DFT results

## orthorhombic intermetallic TiMoCu₆ in Pmm2
r2SCAN results
density of electronic states g(E) within roughly 0.2 eV on either side of the Fermi level: 0.384 states/eV per atom

## trigonal In₂AlP₂Sb in P3m1, in the unit cell of In₂AlAs₂Sb
PBEsol results
remark: doubtful
density of electronic states g(E) within roughly 0.2 eV on either side of the Fermi level: 0.057 states/eV per atom

## MnFe2Si in Fm-3m
PW91 results
remark: not the ground state
density of electronic states g(E) within roughly 0.2 eV on either side of the Fermi level: 0.987 states/eV per atom
mean magnitude of the group velocity on the Fermi surface: 1.344 10⁵ m/s
spin polarisation near the Fermi level: 98.39 %
largest single-site spin moment (m_max): 2.801 μB

## monoclinic Pd₃Co₃Si₂Ge in Pm, applied [001]–[010] shear of +4.5%
PBEsol results
density of electronic states g(E) within roughly 0.2 eV on either side of the Fermi level: 0.799 states/eV per atom
spin polarisation near the Fermi level: -44.84 %
largest single-site spin moment (m_max): 1.059 μB
energy difference ΔE with respect to the unstrained lattice: 6.472 meV atom⁻¹
shear stress component: 3.579 GPa

## MnFePtNi in P4mm, -1.6% biaxial strain in the (110) plane
revTPSS results
density of electronic states g(E) within roughly 0.2 eV on either side of the Fermi level: 0.656 states/eV per atom
mean magnitude of the group velocity on the Fermi surface: 3.959 10⁵ m/s
spin polarisation near the Fermi level: -43.89 %
largest single-site spin moment (m_max): 3.517 μB

## Li2InGa in P63/mmc, at 2 GPa
PBEsol results
density of electronic states g(E) within roughly 0.2 eV on either side of the Fermi level: 0.099 states/eV per atom

## monoclinic WMo₃N₄ (tungsten molybdenum nitride) in C2/m, ε_biax = +1.2% in the (100) plane
PBEsol results
density of electronic states g(E) within roughly 0.2 eV on either side of the Fermi level: 0.435 states/eV per atom
energy difference ΔE with respect to the unstrained lattice: 6.058 meV atom⁻¹
avg. in-plane stress (+ = tension): 8.268 GPa

## orthorhombic intermetallic ScHf₂Nb in Pmm2, ε_biax = +0.75% in the (001) plane
rSCAN results
density of electronic states g(E) within roughly 0.2 eV on either side of the Fermi level: 0.807 states/eV per atom
mean magnitude of the group velocity on the Fermi surface: 3.242 10⁵ m/s